First-principles data

compound  space group  case  functional  remark  result
gaseous InCl2I  -  name: dichloroiodoindium  B2GP-PLYP-D3(BJ)//ωB97X-D3(BJ)  not checked against measurements  ionization energy without geometry relaxation 10.19 eV; adiabatic IP 9.68 eV; adiabatic electron affinity (AEA) 2.41 eV
disordered RuO2 layer on Ru(0001), with 3.8 OH per nm² (a model of ruthenium's native oxide) versus amorphous SiO2 with 4.1 OH per nm²  -  initial uptake of MoCl5 with no inhibitor, precursor at 10 Pa  transition-state theory on r2SCAN+rVV10 (no better than guessing on published processes)  this method missed its lab check on sticking probabilities; first steps on ideal surfaces, not a film's selectivity; one patch of a glass that a learned potential made; the limits are for a further step that takes 1 s or no time; the slab has a lower form; this approach missed its lab check on selectivity; uptake on SiO2 may be too low; uptake on oxidised Ru may be too high  lower bound on log₁₀(r_Ru,ox/r_SiO2) for oxidized Ru at 550 °C 0.1; upper limit of log10 of the uptake rate on oxidized Ru over that on SiO2 at 550 °C 2.2
reaction Si2H4(g) → Si2H3(g) + H(g)  -  parent molecule: disilene  B2GP-PLYP-D3(BJ)//ωB97X-D3(BJ)  not checked against measurements  bond dissociation energy at 0 K 3.32 eV
lead zirconium oxide  Pbam, No. 55  substitutional strontium impurity at the lead site, on the 4h site with 8 O neighbours at a mean 2.73 Å, with the pure elements as reservoirs  rev-vdW-DF2 with HSE06 band edges  not checked against measurements  E_form (EF at midgap) -4.23 eV; thermodynamically stable charge state at EF = E_VBM + Eg/2 0.00 e
adsorbate-free Mo(110)  -  band of the up-and-down vibration of H bonded to three Mo (mixed with the in-plane vibration of H bonded to three Mo; one mode per cell) at the reacting site after the step EtSH → SEt* + H* (EtSH dissociates at a bond to H), 1.1 nm² cell  rev-vdW-DF2  not checked against measurements; the product may have lower forms  IR band intensity per simulation cell (electric field along the surface normal) 0.4 km/mol
(001)-oriented polar orthorhombic Hf0.5Zr0.5O2 (space group Pca2_1) between short-circuited (110)-oriented molybdenum electrodes  -  8 cation planes thick, ordered alloy, bcc Mo strained to fit the film, abrupt single-domain model, polarization counted from cubic fluorite, with 1/2 H added for each outermost cation at its top interface, polarized away from the top interface  TASK on r2SCAN+rVV10 geometries  the same calculation in HSE06 missed its lab check  electron SBH at the interface on the tail side of the polarization vector 1.86 eV; Φn (P pointing toward the interface) 1.72 eV; hole Schottky barrier height with polarization pointing away from the interface 3.47 eV; hole barrier height for polarization directed toward the interface 3.61 eV
4H-carborundum  -  substitutional oxygen impurity at the carbon site neighboring a substitutional oxygen impurity at the carbon site, 4H polytype, charge -1, spin 1/2, on the hexagonal site of C and the hexagonal site of C, about C1 symmetry, nucleus: C with 4 Si at 1.87 to 1.94 Å, 1.94 Å from the atom with the most spin  DD-PBE0 on HSE06 geometries  -  carbon-13 contact hyperfine coupling 33.8 MHz; b(¹³C) (where A∥ = a + 2b) 5.05 MHz; spin-up minus spin-down electron count in the atom's Voronoi cell 0.055 electrons
cubic Y2O3  Ia-3  vacancy of O next to a vacancy of O, in its lowest form at each charge  DD-r2SCAN  the supercell may bias an open shell's anisotropy; not checked against measurements  lowest diagonal component of the elastic dipole tensor in its principal axes, for charge state +1 and a Fermi level at the valence band edge (positive if it swells the crystal) -0.8 eV; intermediate principal double-force moment of the defect (elastic dipole, positive = expansive), charge +1, Fermi level at the top of the valence band 2.9 eV; most positive principal value of the elastic dipole tensor for charge state +1, Fermi level pinned at the VBM (positive for an expansive defect) 3.1 eV
α-quartz SiO2  P3221  C on O's site next to P on Si's site, charge +1, spin 1, about C1 symmetry, nucleus: O with 2 Si at 1.61 to 1.62 Å, 2.7 Å from the atom with the most spin  hybrid DFT (HSE06)  -  isotropic ¹⁷O hyperfine constant A_iso -10.6 MHz; b(¹⁷O) in A∥ = a + 2b -2.39 MHz; ¹⁷O quadrupole coupling constant -5.12 MHz; nuclear quadrupole coupling asymmetry η 0.21; spin-up minus spin-down electron count in the atom's Voronoi cell 0.033 electrons; atomic s spin population ρs (PAW sphere) 0.003 electrons
polar Pca2₁ phase of Hf0.5Zr0.5O2 with 6.25 cat.% Al and compensating vacancies on 1.56% of O sites  -  (001) film at +1% biaxial strain, one quasi-random Hf15Zr15Al2O63 cell, single domain, axis 1 the long one and 3 along the polarization as counted from fluorite  r2SCAN+rVV10  not checked against measurements  33 component of the piezoelectric stress tensor e -1.48 C/m2; 31 component of the piezoelectric stress tensor e -1.98 C/m2; 32 component of the piezoelectric stress tensor e -1.59 C/m2; 15 component of the piezoelectric stress tensor e -0.34 C/m2; 24 component of the piezoelectric stress tensor e 0.89 C/m2
reaction cyclo[CH2CH2CH2CHCH2CH2CHCH]* → cod* + H* on Al-terminated θ-CuAl2(001)  -  cod: 1,5-cyclooctadiene  harmonic transition-state theory on rev-vdW-DF2  this method missed its lab check on barriers; the surface itself rearranges  log10 kf(200 °C) in s⁻¹ 1.6; log10 kf(300 °C) in s⁻¹ 3.6; log10 kf(400 °C) in s⁻¹ 5.0; log10 of the reverse reaction rate per site in s⁻¹ at unit coverages and 300 °C 5.9
slab model of the orthorhombic Pca21 ZrO2 (101) surface (free-standing, 8 cation layers)  -  polar axis c, at +3% biaxial strain, bare  r2SCAN+rVV10  not checked against measurements; it may have no barrier to the lower form; only metastable  average bond length d_avg of O coordinated to 2 metal atoms at the surface with positive polarization charge 2.02 Å; mean QTAIM charge of O with 2 nearest-neighbour cations at the polarisation's positive face -1.28 e; average bond length d_avg of O coordinated to 3 metal atoms at the surface with positive polarization charge 2.14 Å; mean QTAIM charge of O with 3 nearest-neighbour cations at the polarisation's positive face -1.33 e
non-crystalline Al2O3 with 7.2 surface OH groups per square nanometer  -  reaction CH3O3S* + H2 → MeSO3H + H* at a full inhibitor layer of methanesulfonic acid (bound by MeSO3H + OH* → CH3SO3* + H2O; 3.6 per nm²), 1.11 nm² cell, gas at 10 Pa  transition-state theory on rev-vdW-DF2//r2SCAN+rVV10  r2SCAN+rVV10 missed its lab check on layers' densities and losses; a lower path may exist; one patch of a glass that a learned potential made; the reference surface relaxed to a lower form; the slab has a lower form  Arrhenius activation energy of the reaction from the adsorbed state at 250 °C 2.06 eV; log10 k_fwd (k_fwd in s⁻¹, adsorbed reactant) at 250 °C -9.3; log10 of the reverse rate constant in s⁻¹ at 250 °C 8.2; log10 of the reactive sticking coefficient at 250 °C -22.5
gaseous ZrCpMe2  -  name: (cyclopentadienyl)dimethylzirconium  ωB97M-V//ωB97X-D3(BJ)  a ground state's spin is unsure  E(anion, optimized) − E(anion, neutral geometry) -0.06 eV
aqueous oxidation of the Si-Si bond of SiH-Si under the dimer of a nine-atom cage cut from Si(100) and capped with H (a cluster model of silicon) by HO2⁻  -  3 further explicit waters, etchant at 1 mol/L, multistep oxidation  ωB97M-V/SMD//B3LYP-D4  this method missed its lab check; the vibrations don't confirm a saddle  activation free energy from the separated reactants to the first transition state (Si–O bond formation) at 25 °C 29.2 kJ/mol
aqueous half-reaction [Co(CH2N5)(H2O)5]²⁺ + e⁻ ⇌ [Co(CH2N5)(H2O)5]⁺  -  ligand, in any protonation state: 5-aminotetrazolate  LC-ωPBE-D3(BJ)/SMD//B3LYP-D4 with no outer waters and a literature proton hydration energy  the same calculation in ωB97M-V/SMD missed its lab check; the method's mean absolute error on like measurements is 0.44 V; a ligand is largely a radical, so the oxidation state is only formal  standard reduction potential vs. SHE 1.54 V